Computed values

- KVMoO<sub>6</sub> (Cm): HSE06 computed band gap 4.0 eV
- Rh<sub>4</sub>Si<sub>3</sub>As (Cmc2<sub>1</sub>): r2SCAN computed band gap 0.0 eV
- CaCdF<sub>4</sub> (I4<sub>1</sub>/amd): HSE06 computed band gap 6.6 eV
- Zr<sub>3</sub>Cu<sub>2</sub>AlN (Fd-3m): PBEsol computed band gap 0.0 eV
- ordered Ga<sub>0.5</sub>Al<sub>0.5</sub>N (P3m1): HSE06 computed band gap 4.2 eV
- ScZr2Rh2PtIn3 (Amm2): LDA computed band gap 0.0 eV
- thallous molybdate (C2): r2SCAN+U computed band gap 3.5 eV
- ordered Ga<sub>0.75</sub>Al<sub>0.25</sub>P (I-42m): HSE06 computed band gap 2.3 eV
- BaPdAs2O7 (C2/m): HSE06 computed band gap 3.3 eV
- RbAsCl<sub>6</sub> (F-43m): HSE06 computed band gap 1.9 eV
- Li<sub>2</sub>HgSiSe<sub>4</sub> (I-4): HSE06 computed band gap 3.0 eV
- MgSi<sub>4</sub>C<sub>4</sub> (P-3m1): r2SCAN+rVV10 computed band gap 1.0 eV
- ordered CdSe<sub>0.5</sub>S<sub>0.5</sub> (P3m1): HSE06 computed band gap 1.7 eV
- NbVTe<sub>2</sub>Cl<sub>6</sub>O<sub>2</sub>F<sub>8</sub> (Pm): HSE06 computed band gap 4.2 eV
- HgSe (P-3m1): r2SCAN+D4 computed band gap 0.0 eV; vs experimental value: HgSe (F-43m): band gap = 0.0 eV (zero-gap material)
- Al<sub>2</sub>Ti<sub>2</sub>SiO<sub>9</sub> (C2/c): DD-RSH-CAM computed band gap 5.9 eV